DFT results

[SCAN+rVV10] SnPb6S3Te4 (Cm) (remark: doubtful: it includes the strain energy of another functional's geometry): E_form = -0.42 eV/atom
[DFT-LDA] In4AlAs3Sb2 (Cm) (remark: doubtful: it includes the strain energy of another functional's geometry): E_form = -0.19 eV/atom
[r²SCAN] ZrTaMoSi6 (P2): E_form = -0.45 eV/atom
[HSE] NaLa2InTe4 (P2/m): E_form = -1.42 eV/atom